optB88-vdW run on C2Cl3N (P21/c, no. 14), P = 1.5 GPa finished: calculated energy band gap = 4.17 eV
PET-OMat-S+D3(BJ) (machine-learned potential) run on TaNb3As2P2 (Cm), +0.75% biaxial strain in the (001) plane finished: E(ε) − E(0) = 1.718 meV atom⁻¹, average in-plane stress (tensile positive) = 2.164 GPa
hybrid DFT (HSE06) run on U2NiZnSn2 (P-6m2, no. 187), (0001) plane strained biaxially by +1% finished: calculated energy band gap = 0.00 eV
hybrid DFT (HSE06) run on BiVF6 (R-3, no. 148), lattice fixed to that of BiCrF6 finished: net magnetization = 0.25 Bohr magnetons per atom
hybrid DFT (HSE06) run on ZnAl2B6 (P6/mmm, no. 191), P6/mmm site ordering, fraction of unlike pairs = 50% finished: density of states N(E) averaged over approximately EF ± 0.4 eV = 0.085 states/eV per atom
DFT (r2SCAN) run on Ni2BC (P21/m, no. 11) finished: density of states N(E) averaged over approximately EF ± 0.4 eV = 0.394 states/eV per atom, total-energy difference E − E(ordered Amm2) = 17.88 meV atom⁻¹
hybrid DFT (HSE06) run on SnInBiTe4, nanosheet (remark: doubtful) finished: CBM depth below vacuum = 4.78 eV
DFT (PBEsol) run on ordered In0.75Al0.25P0.75As0.25 (Cm, no. 8) finished: volume per atom = 24.6 A^3/atom
DFT (r2SCAN) run on Rb2K2ZnBi2 (R-3m, no. 166) finished: bulk elastic modulus = 12 GPa
SevenNet-l3i5+D3(BJ) (machine-learned potential) run on C26H17I2NO4 (P-1) finished: volume per atom = 11.4 A^3/atom
DSH run on ordered Ba0.5Sr0.5Bi2O6 (C2/m, no. 12), +1.6% (001) biaxial strain, out-of-plane dimension fixed finished: calculated energy band gap = 3.59 eV
DFT (PBEsol) run on MnAu4CuGa2 (P4/mmm, no. 123) (remark: not the ground state) finished: volume per atom = 15.5 A^3/atom
PET-OMat-S (machine-learned potential) run on KMnBiCl6 (P312) finished: lowest zone-center optical phonon frequency (negative if imaginary) = 39.36 cm^-1
PET-OMat-S (machine-learned potential) run on ordered In0.375Ga0.625As0.875Sb0.125 (Pm, no. 6) finished: volume per atom = 26.8 A^3/atom
r²SCAN+SOC run on W3Si2 (P4/mbm, no. 127), +2% (001) biaxial strain, out-of-plane dimension fixed finished: density of states N(E) averaged over approximately EF ± 0.2 eV = 0.500 states/eV per atom, E(ε) − E(0) = 20.17 meV atom⁻¹, average in-plane stress (tensile positive) = 10.79 GPa
DFT (PBEsol) run on IrMn8 (I4/mmm), on the lattice of IrNi8 (remark: doubtful: two programs disagree under PBEsol) finished: density of states N(E) averaged over approximately EF ± 0.2 eV = 1.461 states/eV per atom